{"formula": "Cs2ZnF5", "sg": "P4/mmm", "case": "biaxially strained by -2% in the (001) plane", "xc": "HSE06", "lowest zone-center optical phonon frequency (negative if imaginary) [cm⁻¹]": 54.38}
{"formula": "BaSr2CaTe4", "sg": "P2/m", "case": "+1% biaxial strain parallel to (100), zero out-of-plane strain", "xc": "PBEsol", "static relative permittivity": 13.4}
{"formula": "Si7C", "sg": "I-42m", "case": "pressure: 2.5 GPa", "xc": "vdW-DF2", "calculated direct band gap [eV]": 0.785}
{"formula": "Zn3STe2", "sg": "Imm2", "xc": "r2SCAN", "atomic volume [Å³/atom]": 25.3}
{"formula": "SiSe2", "sg": "P-3m1", "xc": "vdW-DF-C09", "highest zone-center phonon frequency of the computed cell [cm⁻¹]": 466.3}
{"formula": "LiNbRhTl", "sg": "F-43m", "xc": "MS-B86bl", "atomic volume [Å³/atom]": 16.0}
{"formula": "MgPd5", "sg": "Cmmm", "xc": "HSE06", "lowest zone-center optical phonon frequency (negative if imaginary) [cm⁻¹]": 112.0}
{"formula": "MgCd3Rh4Ge2", "sg": "Cm", "xc": "PBEsol", "D(E) averaged from about 0.4 eV below to about 0.4 eV above EF [states/eV per atom]": 0.424, "modulus of rigidity (Hill average) [GPa]": 44.66, "Hill Young's modulus EH [GPa]": 119.6, "highest zone-center phonon frequency of the computed cell [cm⁻¹]": 325.1, "energy of mixing ΔE_mix (reference states: Mg2Rh2Ge and Cd2Rh2Ge, both in space group Immm) [meV atom⁻¹]": -3.032, "Poisson's ratio (Hill)": 0.339}
{"formula": "Mo3TiC2Ge2", "sg": "P3m1", "xc": "PBEsol", "bulk resistivity at room temperature [μΩ-cm]": 32.3}
{"formula": "BaYCuSe3", "sg": "Cmcm", "xc": "PET-MAD-S 1.6 (machine-learned potential)", "lowest zone-center optical phonon frequency (negative if imaginary) [cm⁻¹]": 51.79}
{"formula": "Sn2PbSi", "sg": "C2", "xc": "LDA", "ΔEf [eV/atom]": 0.15}
{"formula": "TiNiAl2", "sg": "P4/mmm", "xc": "PBEsol", "atomic volume [Å³/atom]": 13.8}
{"formula": "cristobalite-type PNO", "sg": "I212121", "xc": "SCAN", "atomic volume [Å³/atom]": 12.3}
{"formula": "CsLi2F3", "sg": "I4/mmm", "xc": "r²SCAN+D3(BJ)-ATM", "relative permittivity εr (electronic contribution, averaged over directions)": 2.306, "n_avg (long-wavelength limit, mean over directions)": 1.519, "birefringence n∥ − n⊥ relative to the optic axis": 0.000}
{"formula": "Na2YBiO4", "sg": "P2/m", "xc": "r²SCAN+D3(BJ)-ATM", "atomic volume [Å³/atom]": 14.2}
{"formula": "NaAlO2", "sg": "I-42d", "case": "on the lattice of NaGaO2", "xc": "PET-OMat-S (machine-learned potential)", "remark": "without LO-TO splitting", "highest-frequency Γ mode without LO–TO splitting [cm⁻¹]": 753}
{"formula": "CdSnO3", "sg": "R3c", "xc": "SCAN", "remark": "doubtful: it includes the strain energy of another functional's geometry", "ΔEf [eV/atom]": -1.67}
{"formula": "ZnPdP", "sg": "F-43m", "xc": "vdW-DF-cx", "D(E) averaged from about 0.2 eV below to about 0.2 eV above EF [states/eV per atom]": 0.433, "Fermi-surface average of vF [10⁵ m/s]": 7.184}
{"formula": "CsRbTe", "sg": "P4/nmm", "case": "-3% biaxial strain in the (001) plane", "xc": "PBEsol", "remark": "without LO-TO splitting", "highest-frequency Γ mode without LO–TO splitting [cm⁻¹]": 88}
{"formula": "TaWNiCu", "sg": "Pmmm", "xc": "PBEsol", "ΔEf [eV/atom]": 0.07}
{"formula": "MgHg2S3", "sg": "Immm", "xc": "PET-OMAD-S (machine-learned potential)", "lowest zone-center optical phonon frequency (negative if imaginary) [cm⁻¹]": 51.39}
{"formula": "Cd3PFI2", "sg": "Pm", "xc": "r2SCAN", "remark": "without LO-TO splitting", "highest-frequency Γ mode without LO–TO splitting [cm⁻¹]": 338}
{"formula": "Au", "sg": "Fm-3m", "case": "uniaxial [001] strain of -3%", "xc": "PBEsol", "product of resistivity and electron mean free path in the ab plane [10⁻¹⁶ Ω m²]": 8.284, "ρ0λ along c [10⁻¹⁶ Ω m²]": 8.566}
{"formula": "Mg2YPt2", "sg": "I4/mmm", "xc": "MS0", "atomic volume [Å³/atom]": 19.7}
{"formula": "Sc3Co2Ga", "sg": "P4/mmm", "xc": "r2SCAN", "remark": "doubtful", "spin polarization near EF [%]": 25.55}
{"formula": "IrPt2Ni", "sg": "Pmmm", "xc": "PBEsol", "atomic volume [Å³/atom]": 13.7}
{"formula": "SnSi3", "sg": "R-3m", "xc": "r²SCANh", "calculated direct band gap [eV]": 1.045}
{"formula": "SnPbGeTe3", "sg": "Cc", "xc": "PBEsol", "mean separation ⟨d⟩ between germanium and its 6 closest neighbors [angstrom]": 3.054, "mean separation ⟨d⟩ between lead and its 6 closest neighbors [angstrom]": 3.192}
{"formula": "Li3NbO4", "sg": "Imm2", "xc": "HSE06", "calculated energy gap [eV]": 4.75}
{"formula": "AuCu4Pd", "sg": "F-43m", "xc": "HSE06", "bulk elastic modulus [GPa]": 137}
{"formula": "HfTiNi2W2", "sg": "Imm2", "xc": "PBEsol", "calculated energy gap [eV]": 0.00}
{"formula": "MgCdZn2Se4", "sg": "P-42m", "xc": "r2SCAN", "static relative permittivity": 8.9}